Simulation summary

According to LDA, AuAlSe2 [P-4m2] has a ΔEf of -0.31 eV/atom.

At the r2SCAN+rVV10 level, AuPdSb [P213] (remark: doubtful: it includes the strain energy of another functional's geometry) shows a ΔEf of -0.17 eV/atom.

At the LDA level, Sc6Zn2Al3In [#107] (remark: doubtful: it includes the strain energy of another functional's geometry) shows a ΔEf of -0.45 eV/atom.

According to SevenNet-l3i5 (machine-learned potential), AlB2P2Sb [#156] has a ΔEf of -0.04 eV/atom.

At the GGA-PBEsol level, TiGeO4 [#31] shows a ΔEf of -2.43 eV/atom.

According to GGA-PBEsol, BaTeF6 [#225] has a ΔEf of -2.79 eV/atom.

According to LDA, CaNi2Ga [#194] has a ΔEf of -0.42 eV/atom.

According to GGA-PBEsol, Ba2Rh4Ga2AsP [Amm2] has a ΔEf of -0.84 eV/atom.

At the AM05 level, CsBeSb [#187] shows a ΔEf of -0.14 eV/atom.

At the SevenNet-0 (machine-learned potential) level, GeTe3 [#123] shows a ΔEf of -0.01 eV/atom.

According to r²SCAN, In5GaAs2P4 [#5] has a ΔEf of -0.39 eV/atom.

At the LDA level, ordered Cs0.5Na0.5S [#44] shows a ΔEf of -0.89 eV/atom.

At the AM05 level, LaGaSe2 [#4] shows a ΔEf of -1.40 eV/atom.

At the HSE level, ordered CdS0.75Se0.25 [#25] shows a ΔEf of -0.78 eV/atom.

At the GGA-PBEsol level, NbV3Se10 [P1] shows a ΔEf of -0.47 eV/atom.

According to mBEEF, Ba3HfTiSnO9 [#156] has a ΔEf of -3.18 eV/atom.

According to optB88-vdW, Nb3CuAu2Zn6 [#65] has a ΔEf of -0.20 eV/atom.

At the GGA-PBEsol level, Zr2TaVN4 [P3m1] shows a ΔEf of -1.47 eV/atom.

According to r2SCAN+SOC, VMo5Ge2 [#115] has a ΔEf of -0.23 eV/atom.

At the HSE level, Li3SbTe4 [I-42m] shows a ΔEf of -0.63 eV/atom.

At the r²SCAN level, La3ScSe4O4 [#5] shows a ΔEf of -2.74 eV/atom.

According to r²SCAN, Co4MnFe3 [#229] has a ΔEf of -0.25 eV/atom.

At the GGA-PBEsol level, Ba2GeTe4 [#11] shows a ΔEf of -1.02 eV/atom.

According to SevenNet-l3i5 (machine-learned potential), K6B2Sb3As [#1] has a ΔEf of -0.19 eV/atom.